Computed values

At the r2SCAN+rVV10 level, adsorbed CHF3 on a hydroxylated wurtzite ZnO(10-10) slab with 3.0 terminal OH, 3.0 bridging OH and 3.0 H2O per square nanometre (molecular adsorbate, areal density 0.75 nm⁻²) shows a shortest nonbonded distance from adsorbate F to surface Zn of 3.08 Å, a largest change in C-F bond length on adsorption of 0.008 Å and a largest change in C-H bond length on adsorption of -0.002 Å.